Formula, Symmetry, System, Theory, Remark, Surface energy [J/m²]
cubic perovskite BaCeO₃(100) slab, -, -, r2SCAN, -, 0.78
triclinic Ge₂Pd₁₃(131) slab, "P1̄, triclinic", -, r2SCAN, -, 1.49
Be2SnSiAs4, I-4, (112) surface, r2SCAN, may be polar, 1.02
NiAs-type SbTi(112̄4) slab, -, -, r²SCAN+rVV10, -, 1.39
tetragonal InIrSc₂(103) slab, "P4/mmm, tetragonal", -, r2SCAN, perhaps lowered by a distortion, 1.24
Sc5SbS4, Immm, (011) surface, r2SCAN, -, 0.66
orthorhombic BeI₄Li₂(211) slab, "Pnma, orthorhombic", -, r²SCAN+rVV10, perhaps lowered by a distortion, 0.24
AlZr4N3, P63/mmc, (10-13) surface, r2SCAN, -, 2.08
lacunar spinel GaSe₈Ta₄(100) slab, -, -, r2SCAN, -, 0.35
tetragonal ordered Al₂CSe₀.₅S₀.₅(102) slab, "I4̄, tetragonal", -, r2SCAN, -, 1.55
monoclinic Ag₄Al₇Ca₃(101̄) slab, "C2/m, monoclinic", -, r2SCAN, -, 0.96
orthorhombic AlGa₂N₃(310) slab, "Cmc2₁, orthorhombic", -, r²SCAN+rVV10, -, 2.26
double perovskite Ba2ScNbO6, Fm-3m, (110) surface, r2SCAN, -, 1.33
orthorhombic Ag₄Na₃Sb₄(101) slab, "Immm, orthorhombic", -, r²SCAN+rVV10, -, 0.64
rhombohedral Nb₂O₆Pb(0001) slab, "R3m, rhombohedral", -, r2SCAN, -, 0.78
cubic BaLaMgO₆Ru(311) slab, "F4̄3m, cubic", -, r2SCAN, may be polar, 1.29
tetragonal AgCdCuSe₄Sn(103) slab, "I4̄, tetragonal", -, r²SCAN+rVV10, -, 0.56
Gd5S7, C2/m, (001) surface, r²SCAN+rVV10, -, 0.79
monoclinic Al₉Fe₂(011) slab, "P2₁/c, monoclinic", -, r2SCAN, -, 1.43
tetragonal Be₃Mn(001) slab, "P4/mmm, tetragonal", -, r2SCAN, -, 2.40
tetragonal AlBaNdO₄(110) slab, "I4mm, tetragonal", -, r2SCAN, -, 1.12
orthorhombic CaIrMg₄(201) slab, "Pmma, orthorhombic", -, r2SCAN, -, 0.82
trigonal Ga₂H₂La(011̄2) slab, "P3̄m1, trigonal", -, r2SCAN, -, 0.78
monoclinic BaCaCrF₇(100) slab, "P2₁/c, monoclinic", -, r²SCAN+U, -, 0.54